DFT results

Calculations on As₄Mg₂Pb₃Sn (space group Pm) with HSE06 yield an enthalpy of formation of -0.24 eV/atom. Calculations on Sn2TiS5Se (space group Cm) with PBEsol (remark: doubtful: it includes the strain energy of another functional's geometry) yield an enthalpy of formation of -0.65 eV/atom. Calculations on ordered KNa₀.₅Li₀.₅ZnTe₂ (space group C222) with r²SCAN yield an enthalpy of formation of -0.94 eV/atom. Calculations on SrAgBi (space group P63mc) with rev-vdW-DF2 yield an enthalpy of formation of -0.59 eV/atom. Calculations on CGe₃ (space group R3m) with PBEsol yield an enthalpy of formation of 0.56 eV/atom. Calculations on AgCaO₄P (space group I4̄) with HSE06 yield an enthalpy of formation of -2.30 eV/atom. With r²SCAN, we obtain for As₄Ga₄SZn (space group R3m) an enthalpy of formation of -0.54 eV/atom. Calculations on ordered MgZn₀.₂₅Cd₀.₇₅Al (space group P4̄3m) with r²SCAN yield an enthalpy of formation of 0.07 eV/atom. With optB86b-vdW, we obtain for Fe₄Ir (space group I4/m) (remark: doubtful: it includes the strain energy of another functional's geometry) an enthalpy of formation of -0.01 eV/atom. Calculations on SnPbSeTe (space group Pmc21) with rev-vdW-DF2 yield an enthalpy of formation of -0.42 eV/atom. Calculations on ordered Hf₀.₅Zr₀.₅S₁.₂₅Te₀.₇₅ (space group Pm) with HSE06+D3(BJ) yield an enthalpy of formation of -1.53 eV/atom. With PBEsol, we obtain for ordered Ba₀.₂₅Sr₀.₇₅CuSb (space group C2/m) an enthalpy of formation of -0.70 eV/atom. With AM05, we obtain for MgScZnSn (space group F-43m) an enthalpy of formation of -0.25 eV/atom. Calculations on GeRu₂SiY (space group I4mm) with r²SCAN yield an enthalpy of formation of -0.85 eV/atom. With HSE06, we obtain for HfNb₂Si₆ (space group C222) an enthalpy of formation of -0.59 eV/atom. Calculations on Co2AlSi (space group P4/mmm) with PBEsol yield an enthalpy of formation of -0.62 eV/atom.